First-principles data

Al₃Zr (space group I4/mmm, tetragonal), freestanding [110]-oriented nanowire, 0.79 nm in diameter,, D0₂₃ structure, 16 atoms per repeat unit, composition Al₁₂Zr₄, 300 K, current along the wire axis, projected onto atomic spheres; r²SCAN (remark: magnetic here, unlike the bulk, perhaps spuriously; another spin state competes); ballistic conductance fraction at undercoordinated sites: 97.0 %
amorphous Ga-Zn oxide (Ga:Zn = 5:1), O atom (bonded to 2 Ga and 1 Zn at 1.82 to 2.28 Å), defect-free, quenched sample 5; HSE06 on r²SCAN geometries (remark: such values missed their lab check; a learned potential made the glass); oxygen-17 quadrupolar coupling C_Q: 5.10 MHz
bare W(110) surface, Si atom (bonded to N and H, and to 3 W of the surface) of intact adsorbed SiH3(NiPr2), 0.88 nm⁻² coverage; RPBE ΔSCF on r²SCAN+rVV10 geometries (remark: its lab check passed, but had no case like this; partly dissociated, with a bond stretched by over 18%; at best metastable, as a reacted form is lower); EB(Si 2p3/2) (EF = 0, calibrated to one experimental line): 100.38 eV
yttrium and hydrogen co-doped monoclinic ZrO₂ (P21/c) with cation-site and anion-site dopant fractions of 3.12% and 1.56% respectively, stress-free, Zr₃₁YO₆₃H SQS supercell, one configuration; r²SCAN+rVV10 (remark: not checked against measurements); K_VRH: 175 GPa; Hill average of the shear modulus, μH: 91 GPa
H loss from Si₂H₆* to give SiH₃SiH₂* and H* on the Si-terminated (110) facet of Mo₃Si already carrying 17.7 F adatoms per nm², surface cell area 1.35 nm²; harmonic transition-state theory on optB88-vdW//rev-vdW-DF2 (remark: the same calculation in rev-vdW-DF2 missed its lab check on clean surfaces' barriers; the surface itself rearranges; it may split as it lands; the layer rearranges into a higher form than its reference, and a lower one may exist); log10 k_fwd (s⁻¹) at 200 °C: -16.0; log10 k_fwd (s⁻¹) at 300 °C: -11.3; log10 k_fwd (s⁻¹) at 400 °C: -8.1
α-Al₂O₃(0001) slab with a fluorinated surface holding 10.2 F per nm², reaction Al* + 3 F* + 3 H2O(g) → Al vacancy + Al(OH)3(g) + 3 HF(g) at a top Al atom (originally bonded to 3 F and 3 O), rebuilt surface, 1.37 nm² simulation cell; HSE06-D3(BJ)//r²SCAN+rVV10 (remark: r2SCAN+rVV10 missed its lab check on which materials etch; the surface has many rebuilt forms, and lower ones may exist); overall reaction energy per atom removed: 5.94 eV
gaseous Fe(CO)4(PF3), name: tetracarbonyl(trifluorophosphine)iron; binary-encounter-Bethe (BEB) theory on G0W0 levels//ωB97X-D3(BJ) (remark: not checked against measurements); total electron impact ionisation cross-section at 10 eV: 0.240 Å²; total electron impact ionisation cross-section at 12 eV: 0.733 Å²; total electron impact ionisation cross-section at 15 eV: 1.49 Å²; total electron impact ionisation cross-section at 20 eV: 4.40 Å²; total electron impact ionisation cross-section at 30 eV: 10.8 Å²; total electron impact ionisation cross-section at 50 eV: 17.5 Å²
hydroxyl-covered anatase TiO₂(001) with a terminal OH density of 4.7 × 10¹⁴ cm⁻², O atom (bonded to H and C, and to Ti of the surface) of intact adsorbed EtOH, 0.78 nm⁻² coverage; r²SCAN+rVV10 (remark: the real surface's full reconstruction is left out); O-H bond distance: 0.96 Å; O-C bond distance: 1.45 Å; interatomic distance of the O-Ti bond (adsorbate to substrate): 2.16 Å; height relative to the topmost heavy atom of the surface before adsorption: 0.6 Å
ZB InP, substitutional Re on the In site (ReIn), overall spin moment 2 μB when the defect charge is +2, 1 μB when it is +1; HSE (remark: such energies were too low in their lab check); vertical emission energy for radiative electron capture at charge state +2: 1.03 eV; vertical excitation energy from the defect level to the CBM, initial charge state +1: 1.25 eV; photon energy of vertical emission on hole capture at charge +1, if radiative: 0.10 eV; E_opt (vertical), hole photoionization to the valence band from charge +2: 0.32 eV
an intermediate of the gas-phase ligand exchange HfH(CH3O)3 + BH3 → HfH2(CH3O)2 + BH2OCH3, singlet, with both the old and the new bonds; ωB97X-D3(BJ); S_rel (298 K, 1 bar, separated reactants as zero): -154.2 J/(mol K); r(Hf–B) for the extra bond linking the two reactants: 2.68 Å; Mayer bond index of the additional Hf–B bond joining the two reactants: 0.14; net Hirshfeld charge on the first reactant moiety: 0.24 e
ZnO (space group P6₃mc, hexagonal), N_O at an (a+c)-type threading mixed dislocation, 1/3⟨11-23⟩(11̄00) slip system, dislocation line along [0001], lowest-energy core configuration found, 1 defect per 10.4 Å of dislocation length; r²SCAN; N nearest-neighbour distance at the dislocation core (q = +2): 1.37 Å; net atomic charge of N at the dislocation core from Löwdin population analysis, charge state +2: -0.73 e; Hirshfeld magnetic moment of N at the dislocation core in charge state +2: 0.45 μB; lowest-energy site to core center distance (q = +2): 4.2 Å; excess Voronoi volume, in the undecorated dislocation core, of the lowest-energy site for defect charge +2: -6.0 %
hydrogen-terminated silicon (111) surface with a single hydrogen atom on every outermost silicon atom, ordered monolayer of the alkene C8H3F5 (Si-H* + R-CH=CH2 → Si-CH2CH2R*, R = pentafluorophenyl), surface density 2.61 molecules per nm², 1 in each cell; BEEF-vdW on rev-vdW-DF2 geometries (remark: not checked against measurements); reaction energy per molecule relative to the uncoated surface and gas-phase molecules (negative = favorable): -1.51 eV
HfO₂(001) (monoclinic, hydroxylated, bridging OH at 7.6 nm⁻²), O atom (in C7H12HfNO; bonded to H and Hf, and to Hf of the surface) of the adsorbed product of the step O-Hf(C5H5)(NMe2)2* + H2O → O-Hf(C5H5)(NMe2)(OH)* + HNMe2 (earlier: HfCp(NMe2)3 binds at O-H and loses NMe2 as HNMe2), 0.95 nm⁻² coverage; r²SCAN on r²SCAN+rVV10 geometries (remark: the product may have lower forms); ground-state QTAIM charge of O: -1.28 e; QTAIM charge of O in the presence of the core hole, including the hole's charge: -0.83 e; adsorbate Bader electron gain in the core-hole state (overstates charge transfer): 0.20
α-quartz SiO₂(101̄0) with a vicinal silanol density of 7.6 nm⁻², etch step (*O)2SiF2 + HF(g) + NH3(g) → (*O)SiF3 + *OH + NH3(g) (HF breaking the Si-O back bond, with NH3 as the proton's relay; once the site has reacted with 1 HF), 1.31 nm² surface cell; HSE06-D3(BJ)//r²SCAN+rVV10 with a CCSD(T) cluster correction (remark: not checked against measurements; a proton is already shared or passed in the adsorbed state); combined adsorption energy E_ads of both molecules in the pre-reaction complex (negative if favourable): -1.47 eV
cubic GaAs, O–Be complex (OAs–BeGa), charge -1, spin 1/2, about Cs symmetry, nucleus: As with 4 Ga at 2.44 to 2.46 Å, 2.46 Å from the atom with the most spin, mean of 2 alike; DD-PBE0 on HSE06 geometries (remark: this charge is never the stable one; the isotropic part lacks core polarization); ⁷⁵As isotropic hfcc: 78.5 MHz; ⁷⁵As dipolar hyperfine coupling A_dip (A∥ = A_iso + 2A_dip): 13.3 MHz
Al₈SbAs₇ (space group F4̄3m, cubic), substitutional Te on the Sb site (TeSb), chemically ordered alloy, growth conditions giving the lowest formation energy, Δμ(Te) = -0.92 eV, Δμ(Sb) = -0.52 eV with respect to elemental Te and Sb; r²SCAN with HSE06 band edges + a hydrogenic model with r²SCAN's band mass (remark: not checked against measurements); formation energy E_f of the defect with charge 0 for a Fermi level at the top of the valence band: 0.60 eV
stibnite (Sb₂S₃), substitutional H on the S site (HS), at the 4c position, 3 × Sb at ⟨d⟩ = 2.75 Å; HSE (remark: this method missed its lab check); highest thermodynamically stable charge state: 1 e; q_min (lowest stable charge state): -1 e
4H-SiC (space group P63mc), Ag on Si's site, 4H polytype, charge -1, spin 1, on the hexagonal site of Si, about C3v symmetry, nucleus: C with 4 Si at 1.87 to 1.89 Å, 2.91 Å from the atom with the most spin, mean of 6 alike; PBEsol on HSE06 geometries; isotropic ¹³C hyperfine coupling constant: 6.68 MHz; dipolar part of the ¹³C hyperfine interaction, (A∥ − A_iso)/2: 2.35 MHz; spin-up minus spin-down electron count in the atom's Voronoi cell: 0.043 electrons
MgF₂(110) slab, reaction Mg* + F* + Hdmae(g) → Mg(dmae)* + HF(g) (dmae = 2-dimethylaminoethoxide) at a top Mg atom (originally bonded to 5 F), 1.58 nm² surface cell; HSE06-D3(BJ)//r²SCAN+rVV10 (remark: not checked against measurements); ligand-uptake reaction energy: -0.60 eV
amorphous In-Zn mixed oxide with a molar In-to-Zn ratio of 5:1, H atom (neighbours In at 1.81 Å (which has 4 O), In at 2.09 Å (5 O); nearest O at 2.42 and 2.65 Å) at an O vacancy holding two H (charge +2; as one H on metal and a hydroxyl; the missing O was bonded to 3 In; nearest metals In at 1.9 Å, In at 2.2 Å, In at 2.7 Å, In at 3.1 Å and In at 3.3 Å); HSE06 on r²SCAN geometries (remark: such values missed their lab check, which had only other elements; a learned potential made the glass); ²H quadrupole coupling constant C_Q: 0.050 MHz; EFG asymmetry parameter η: 0.28
gas-phase reaction Ir(C5Me5)(chd) → Ir(chd) + C5Me5, chd: 1,3-cyclohexadiene; a collision-limit estimate on PBE0-D3(BJ) (remark: not checked against measurements); maximum possible log10 k∞ at 200 °C, k∞ in s⁻¹: -35.6; maximum possible log10 k∞ at 300 °C, k∞ in s⁻¹: -25.7; maximum possible log10 k∞ at 400 °C, k∞ in s⁻¹: -18.8
rhombohedral Bi₂Te₃, substitutional Se on the Te site (SeTe), lattice site of multiplicity 3 and Wyckoff letter a, bonded to 6 Bi, bond lengths averaging 3.27 Å; r²SCAN+rVV10 with HSE06 band edges (remark: this method missed its lab check); only stable charge state q: 0.00 e
bare Co(0001), ordered monolayer of the carboxylic acid C13H10O2 (R-COOH → RCOO* + ½ H2, R = biphenyl-4-yl), 4.76 molecules per nm², 2 per cell; BEEF-vdW on rev-vdW-DF2 geometries (remark: not checked against measurements; uncertain by about 0.2 μB); adsorption-induced change in the spin magnetic moment of the ferromagnetic slab: -0.1 μB per molecule
Si₃Ge:C (P-4m2, [C] = 1.9×10²⁰ cm⁻³, 1.56% of Ge sites), ordered alloy, periodically repeated neutral dopants, lattice constants fixed at the undoped r2SCAN values, no SOC; r²SCAN (remark: not checked against measurements); ΔEV on doping (host-core aligned): -0.004 eV; fraction of spectral weight preserved at the valence band edge: 98 %; fraction of the valence band edge state on carbon: 0.3 %; host-core-aligned shift of the conduction band minimum (CBM) with doping: 0.001 eV; spectral weight retained by the conduction band edge: 98 %; atom-projected weight of C at the conduction band edge EC: 0.6 %
cluster of 6 Bi atoms on Ag(111), no reaction with the surface; RPBE (remark: the same calculation in r2SCAN+rVV10 missed its lab check; a larger cell may hold a lower, longer shape); energy of the heaped or upright form relative to the flat-lying form: 1.16 eV
gas-phase protonolysis CpIn + CH₃OH → In(CH₃O) + CpH; PBE0-D3(BJ)//ωB97X-D3(BJ) (remark: the same calculation in ωB97M-V missed its lab check on activation energies; the saddle lies below the separated products); 298 K activation enthalpy for the singlet channel measured from the separated-reactant asymptote: 48.7 kJ mol⁻¹
TaP (space group I4₁md, tetragonal), freestanding 0.57 nm (001) film, asymmetric slab of 4 atomic layers, ordered F adlayer (9 atoms/nm²) on the Ta-terminated top surface, 300 K, transport along the lower-conductivity in-plane <100> direction; PBEsol on rescaled r²SCAN geometries (remark: not checked against measurements; for the clean film: functionals differ widely on its moments); ballistic conductance ratio G/G_clean (same crystallographic direction): 0.535
Ni(EtCp)2 adsorbed on Al-terminated Ni2Al3(10-11); r²SCAN+rVV10//rev-vdW-DF2 (remark: the same calculation in rev-vdW-DF2 missed its lab check); E_ads (negative if bound): -1.79 eV; ΔEf (vs. Ni(s), CH₄(g), H₂(g)): 14.83 eV
Ta (space group Im-3m), In on Ta's site next to a vacancy of Ta, in the lowest form on its migration path; r²SCAN (remark: a rival form or path lies close; the same calculation in PBEsol missed its lab check); lowest principal elastic dipole moment (positive sign: defect expands the lattice): -7.5 eV; intermediate eigenvalue of the elastic dipole tensor (positive for lattice expansion): -6.3 eV; maximum eigenvalue of the elastic dipole tensor Pij (positive = expansive): -6.3 eV
initially bare (110)-oriented rutile GeO₂ after a surface uptake of 8.4 × 10¹⁴ HCl/cm², reaction HCl(g) → HCl(surface, split or whole), 1.07 nm² surface cell; r²SCAN+rVV10 (remark: not checked against measurements; sensitive to the slab's thickness); average reaction energy from zero to this coverage: -0.96 eV; mean energy of reaction for raising the coverage from 5.6 per nm² to this value: -0.38 eV
planar-constrained hexagonal h-AlN with 8.33% of the cations replaced by Mg and 4.17% by V, stress-free, Al₄₂Mg₄V₂N₄₈ SQS supercell, one configuration; r²SCAN+rVV10 (remark: not checked against measurements); unit-cell parameter a: 3.311 Å; lattice constant c: 4.156 Å
gaseous BiCl2, name: bismuth dichloride; binary-encounter-Bethe (BEB) theory on G0W0 levels//ωB97X-D3(BJ) (remark: not checked against measurements); Maxwellian electron-impact ionization rate coefficient at Te = 2 eV: 4.9e-16 m³/s; Maxwellian electron-impact ionization rate coefficient at Te = 3 eV: 3.6e-15 m³/s; Maxwellian electron-impact ionization rate coefficient at Te = 5 eV: 2.1e-14 m³/s; Maxwellian electron-impact ionization rate coefficient at Te = 10 eV: 9.9e-14 m³/s